C2 N2 O5 Ti2 (P1̄, No. 2) was studied in DFT (r2SCAN), where its electronic permittivity equals 4.77.
Within DFT (r2SCAN), Al1 Na1 Se2 (Fdd2, No. 43) is found to have an electronic permittivity of 4.50.
Within DFT (r2SCAN), K1 Sc1 Se3 Zn1 (Cmcm, No. 63) is found to have an electronic permittivity of 5.82.
As1 F6 Rb1 (R3̄, No. 148) was studied in DFT (r2SCAN), where its electronic permittivity equals 2.02.
Cd1 I1 Sb1 Se2 (R3m, No. 160) was studied in DFT (r2SCAN), where its electronic permittivity equals 10.69, its lowest optical vibration at Γ equals 41 cm⁻¹, its highest vibration at Γ, with the longitudinal shift equals 196 cm⁻¹ and its mean frequency of the polar vibrations equals 59 cm⁻¹.
KLiPb2Te3 (R3m) was studied in DFT (r2SCAN), where its electronic permittivity equals 9.44, its lowest optical vibration at Γ equals 31 cm⁻¹ and its highest vibration at Γ, with the longitudinal shift equals 348 cm⁻¹.
Within DFT (r2SCAN), Ge1 I3 Rb1 (Cc, No. 9) is found to have an electronic permittivity of 5.08.
Al1 Na1 S1 Se1 (Pna2₁, No. 33) was studied in DFT (r2SCAN), where its electronic permittivity equals 3.98.
C1 Na2 O3 (C2, No. 5) was studied in DFT (r2SCAN), where its electronic permittivity equals 2.27, its lowest optical vibration equals 80 cm⁻¹, its highest vibration at Γ, with the longitudinal shift equals 1564 cm⁻¹ and its polar coupling factor 1/ε∞ − 1/ε0 equals 0.288.
Ba1 Na2 S4 Sn1 (I4̄2d, No. 122) was studied in DFT (r2SCAN), where its electronic permittivity equals 4.49, its lowest optical vibration at Γ equals 66 cm⁻¹, its highest vibration at Γ, with the longitudinal shift equals 382 cm⁻¹ and its mean frequency of the polar vibrations equals 126 cm⁻¹.
F6 Pb1 Ra2 (Fmm2, No. 42) was studied in DFT (r2SCAN), where its electronic permittivity equals 2.51, its lowest optical vibration at Γ equals 54 cm⁻¹, its highest vibration at Γ, with the longitudinal shift equals 348 cm⁻¹ and its mean frequency of the polar vibrations equals 121 cm⁻¹.
LaSI (Pmmn) was studied in DFT (r2SCAN), where its electronic permittivity equals 4.24.
O5 Sb2 Si1 (P2₁/c, No. 14) was studied in DFT-PBEsol, where its electronic permittivity equals 4.08, its lowest optical vibration at Γ equals 27 cm⁻¹, its highest vibration at Γ, with the longitudinal shift equals 1007 cm⁻¹ and its mean frequency of the polar vibrations equals 153 cm⁻¹.
Within DFT (r2SCAN), Be1 C2 N4 Zn1 (C222, No. 21) is found to have an electronic permittivity of 3.55, a lowest optical vibration at Γ of 171 cm⁻¹ and a highest vibration at Γ, with the longitudinal shift of 2281 cm⁻¹.
B1 Ba1 F5 (P3, No. 143) was studied in DFT (r2SCAN), where its electronic permittivity equals 2.16.
Within DFT (r2SCAN), F2 O1 Pb2 (P4̄m2, No. 115) is found to have an electronic permittivity of 4.58, a lowest optical vibration of -159 cm⁻¹ and a highest vibration at Γ, with the longitudinal shift of 392 cm⁻¹.
Within DFT (r2SCAN), Ag1 Au1 S1 (Fddd, No. 70) is found to have an electronic permittivity of 9.02, a lowest optical vibration at Γ of -38 cm⁻¹ and a highest vibration at Γ, with the longitudinal shift of 355 cm⁻¹.
Within DFT (r2SCAN), Al2 As1 Se6 Y1 (P1, No. 1) is found to have an electronic permittivity of 6.79.
K1 La1 S4 Si1 (P2₁, No. 4) was studied in DFT (r2SCAN), where its electronic permittivity equals 4.26, its lowest optical vibration at Γ equals 66 cm⁻¹, its highest vibration at Γ, with the longitudinal shift equals 589 cm⁻¹ and its mean frequency of the polar vibrations equals 98 cm⁻¹.
O6 S1 U1 (P4₂/m, No. 84) was studied in DFT (r2SCAN), where its electronic permittivity equals 2.88, its lowest optical vibration equals 48 cm⁻¹, its highest vibration at Γ, with the longitudinal shift equals 1193 cm⁻¹ and its width of negative permittivity between 770 and 1250 cm⁻¹ equals 97 cm⁻¹.
Within DFT (r2SCAN), Ge1 Pb1 S3 (Pnma, No. 62) is found to have an electronic permittivity of 10.05, a lowest optical vibration of 31 cm⁻¹, a highest vibration at Γ, with the longitudinal shift of 347 cm⁻¹, a largest principal refractive index of 3.29 and a mean Born charge of Ge of 4.16 e.
AsTeI (Pnma) was studied in DFT (r2SCAN), where its electronic permittivity equals 13.23.
Within DFT (r2SCAN), Al1 Co1 O8 V2 (P2, No. 3) is found to have an electronic permittivity of 10.01, a lowest optical vibration at Γ of 61 cm⁻¹, a highest vibration at Γ, with the longitudinal shift of 810 cm⁻¹, a lowest polar vibration of 61 cm⁻¹ and a static birefringence of 7.94.
Within DFT (r2SCAN), Al1 K1 O8 S2 (R3̄, No. 148) is found to have an electronic permittivity of 2.38, a lowest optical vibration of 91 cm⁻¹, a highest vibration at Γ, with the longitudinal shift of 1301 cm⁻¹ and a polar coupling factor 1/ε∞ − 1/ε0 of 0.259.